| compound | symmetry | method | inverse range of the screening [Å⁻¹] |
|---|---|---|---|
| Cs2Ba2Te3 | I4/mmm | a fit to the RPA's screening (on r2SCAN's bands) | 1.02 |
| Rb2GeF6 | P4/mmm | a fit to the RPA's screening (on r2SCAN's bands) | 1.40 |
| Si(CN2)2 | Pn-3m | a fit to the RPA's screening (on r2SCAN's bands) | 1.08 |
| ScAlB2O6 | C2/c | a fit to the RPA's screening (on r2SCAN's bands) | 1.53 |
| LiSrP | P63/mmc | a fit to the RPA's screening (on r2SCAN's bands) | 1.19 |
| Ba2Sr3(BO3)3Br | C2221 | a fit to the RPA's screening (on r2SCAN's bands) | 1.36 |
| Mg3MoN4 | C2 | a fit to the RPA's screening (on r2SCAN's bands) | 1.41 |
| NbO(PO4) | I-4m2 | a fit to the RPA's screening (on r2SCAN's bands) | 1.37 |
| LiZnP | F-43m | a fit to the RPA's screening (on r2SCAN's bands) | 1.25 |
| InVO4 | P3121 | a fit to the RPA's screening (on r2SCAN's bands) | 1.26 |
| Ca3N2 | P63/mmc | a fit to the RPA's screening (on r2SCAN's bands) | 1.26 |
| SrO2 | P1 | a fit to the RPA's screening (on r2SCAN's bands) | 1.37 |
| Li4As2O7 | P-1 | a fit to the RPA's screening (on r2SCAN's bands) | 1.35 |
| AlPO4 | Pnma | a fit to the RPA's screening (on r2SCAN's bands) | 1.47 |
| clinopyroxene MgGeO3 | C2/c | a fit to the RPA's screening (on r2SCAN's bands) | 1.42 |
| MgSe | P-43m | a fit to the RPA's screening (on r2SCAN's bands) | 1.11 |